Computed values

Within MACE-MPA-0 (machine-learned potential), trigonal GaNbCGe in P3m1 is found to have a ΔHf of 0.2 eV per atom.
rock-salt calcium sulfide was studied in GW (G₀W₀@PBE), where its calculated smallest valence-to-conduction band gap at the same k-point equals 5.133 eV. When CaS (Fm-3m) is measured, the smallest direct gap is 5.34 eV (NaCl type, single crystal, 2 K, direct gap at X point).